Simulation summary

When the (1 1 0) face of V3W6Cr2 (space group C2/m) (12.7 Å thick film) is calculated with r²SCAN, the E_vac − E_F is 4.62 eV. When the (1 0 0) face of V4WRu (space group Cmmm) (8.4 Å thick film) is calculated with optB88-vdW, the E_vac − E_F is 4.87 eV. When the (1 1 0) face of Sc2HfIr3 (space group P4/mmm) (6.6 Å thick film) is calculated with PBEsol, the E_vac − E_F is 4.35 eV. When the (100) surface of AgCu2Al4 (space group I4mm) (6.9 Å film) is calculated with HSE06 (remark: doubtful: the cell's symmetry or starting geometry may have kept it from a lower structure), the E_vac − E_F is 3.93 eV. When the (1 1 0) face of TaNb4Ru5 (space group P4/m) (10.1 Å thick film) is calculated with HISS, the E_vac − E_F is 4.00 eV. We ran PBEsol on the (1 0 0) face of Y3Co (space group Pnma) (10.3 Å thick film) and found that its E_vac − E_F is 2.82 eV. When the (11-20) face of YCu2As2 (space group P-3m1) (6.0 Å thick film) is calculated with r2SCAN+SOC, the E_vac − E_F is 4.39 eV. We ran HSE06 on the (11-20) face of MgScS2 (space group R-3m) (9.0 Å thick film) and found that its E_vac − E_F is 2.91 eV. We ran r²SCAN on a film with its surfaces parallel to the (001) planes of Pt6Cu5Sb (film thickness ~12 Å, plane indexed on the ordered lattice, Ni replacing the outermost Cu atoms) (remark: doubtful) and found that its E_vac − E_F is 5.20 eV. We ran optB88-vdW on the (1 0 1) face of SrRuGa (space group P4/nmm) (11.3 Å thick film) and found that its E_vac − E_F is 3.91 eV. We ran PBEsol on the (1 1 0) face of Zr2VN2 (space group C2/m) (12.3 Å thick film) and found that its E_vac − E_F is 2.92 eV. When the (1 0 0) face of ScHf2Si2 (space group P4/mbm) (10.5 Å thick film) is calculated with TM, the E_vac − E_F is 3.77 eV. We ran PBEsol on the (1 1 0) face of Ta5Pt (space group C2/m) (6.3 Å thick film) and found that its E_vac − E_F is 3.96 eV. We ran HSE06+D3(BJ) on a nanosheet of V3Te2 (space group I4/mmm) (3-layer) and found that its E_vac − E_F is 4.08 eV. When the (10-10) face of Ca3Mg3In2Ga (space group P-62m) (6.9 Å thick film) is calculated with HSE12, the E_vac − E_F is 2.91 eV. When the (1 1 0) face of MnAgAl2 (space group P4/mmm) (7.9 Å thick film) is calculated with r²SCAN, the E_vac − E_F is 4.59 eV. When the (0001) face of Pt3Sn (space group P63/mmc) (4.6 Å thick film) is calculated with HSE06, the E_vac − E_F is 5.20 eV. We ran AM05 on the (11-20) face of AgIn3 (space group P-6m2) (6.5 Å thick film) (remark: doubtful: the cells may differ in a second way, such as a distortion that only some of them made, so their differences needn't come from the stated change) and found that its E_vac − E_F is 3.82 eV. When the (1 0 0) face of Sc2Pt5Zn (space group Pbam) (11.1 Å thick film) is calculated with r²SCAN, the E_vac − E_F is 3.98 eV. We ran r²SCAN on the (010) surface of Mo2P3As (space group Cm) (4.7 Å film) and found that its E_vac − E_F is 4.35 eV. We ran r²SCAN on a film with its surfaces parallel to the (110) planes of TiTaMn (slab thickness of about 11 Å) and found that its E_vac − E_F is 4.55 eV. We ran r2SCAN+rVV10 on the (001) surface of Pt6Ni5P (space group Immm) (17.2 Å film) and found that its E_vac − E_F is 5.30 eV. When the (1 0 0) face of HfTi2Al2 (space group P4/mbm) (14.7 Å thick film) is calculated with PBEsol, the E_vac − E_F is 3.93 eV. We ran PBEsol on the (100) surface of Ce2Fe2O3S2 (space group I4/mmm) (5.8 Å film) and found that its E_vac − E_F is 3.32 eV.